Calculated properties

| Compound | Symmetry | System | Functional | Calculated band gap [eV] | expt. |
|---|---|---|---|---|---|
| 1T-SnSe₂ | - | (0001) plane strained biaxially by +1.5% | evGW0@r2SCAN | 1.30 | SnSe2 (P-3m1): band gap 1.0 eV (n-type) |
| W₃Ta | No. 71 | (001) plane strained biaxially by +1% | HISS | 0.00 | - |
| Al₄CuNi₃ | No. 123 | - | hybrid DFT (HSE06) | 0.00 | - |
| AlCd₂AuSe₄ | No. 121 | in the unit cell of AgCd₂AlSe₄ | hybrid DFT (HSE06) | 1.16 | - |